{"compound": "gas-phase protolysis Ni(CH2CHCH2)Cp + HBr → Ni(CH2CHCH2)Br + CpH", "method": "ωB97X-D3(BJ)", "activation entropy at 298 K and 1 bar (from separated reactants, singlet path) [J/(mol K)]": -149.9, "zero-point contribution to the activation enthalpy (from separated reactants, singlet path) [kJ/mol]": 1.7}
{"compound": "gas-phase formation of WO(SiCl₃)F₃ and HF from WOF₄ and SiHCl₃ by silylation", "method": "ωB97X-D3(BJ) (ωB97X-V for some structures)", "activation entropy at 298 K and 1 bar (from separated reactants, singlet path) [J/(mol K)]": -160.3, "zero-point contribution to the activation enthalpy (from separated reactants, singlet path) [kJ/mol]": -5.6}